* ferrous niobate (010) surface (space group No. 12), 7.5 Å film: HSEsol electron affinity (EA) 2.8 eV
* CsYSnCl6 (11-20) surface (space group No. 149), 14.3 Å film: LDA electron affinity (EA) 3.0 eV
* Ga3Al2N2P3 (100) surface (space group No. 119), 5.4 Å film: r2SCAN electron affinity (EA) 4.7 eV
* Li2EuGeS4 (space group I-42m), (100) surface, 6.5 Å film: r2SCAN electron affinity (EA) 3.7 eV
* CdI2 (space group R-3m), sheet, 4 layers: HISS electron affinity (EA) 3.6 eV
* NaH3ZnO3 (110) surface (space group No. 106), 7.6 Å film: MS-PBEl electron affinity (EA) 2.5 eV
* Rb2MgCdF6 (space group Fm-3m), (110) surface, 9.0 Å film: r2SCAN electron affinity (EA) 3.9 eV
* Pb2CdI6 (space group No. 162), free-standing 2D crystal, 2 layers: rev-vdW-DF2 electron affinity (EA) 4.1 eV
* Pb2Sn2HgS5 (010) surface (space group No. 8), 8.3 Å film: HSE06 electron affinity (EA) 3.0 eV
* bismuth selenide bromide, neutral vacancy on the Se sublattice in a sheet, 36-atom cell: PBEsol (remark: doubtful) electron affinity (EA) 4.8 eV
* RhGaSe3 (space group No. 11), free-standing 2D crystal, 3 layers: rVV10 electron affinity (EA) 4.9 eV
* Cs2PdBi2 (010) surface (space group No. 63), 22.7 Å film: HSE12 electron affinity (EA) 1.6 eV
* WMoS3Se (space group No. 12), free-standing 2D crystal, 2 layers: HSEsol electron affinity (EA) 4.3 eV
* Ca2FeN2 (001) surface (space group No. 12), 16.9 Å film: PBEsol (remark: not the ground state) electron affinity (EA) 1.7 eV
* ordered Mg0.5Cd0.5Se (11-20) surface (space group No. 166), 3.9 Å film: LAK electron affinity (EA) 4.0 eV
* GaAl4As2Sb3 (100) surface (space group No. 119), 8.4 Å film: LDA electron affinity (EA) 4.3 eV
* BaSn2O3 (space group Imma), (100) surface, 9.2 Å film: MS-B86bl electron affinity (EA) 3.1 eV
* scheelite lutetium orthoniobate (001) surface (space group No. 88), 8.1 Å film: MS1 electron affinity (EA) 3.4 eV
* YTaN2O (110) surface (space group No. 26), 9.4 Å film: optB86b-vdW electron affinity (EA) 3.5 eV
* YBiO4 (001) surface (space group No. 13), 8.2 Å film: PBEsol electron affinity (EA) 6.2 eV
* MgBi2O6 (001) surface (space group No. 136), 19.6 Å film: HSE06 electron affinity (EA) 6.2 eV
* CdSnAsSb (11-20) surface (space group No. 160), 8.9 Å film: PBEsol electron affinity (EA) 4.4 eV
* Ba2MgAsSb, thin (100)-oriented layer, about 10 Å thick (on the ordered crystal's own axes), with Sr for the outermost Ba: vdW-DF3-opt2 electron affinity (EA) 3.2 eV
* strontium disulfide (010) surface (space group No. 15), 11.2 Å film: r2SCAN electron affinity (EA) 2.8 eV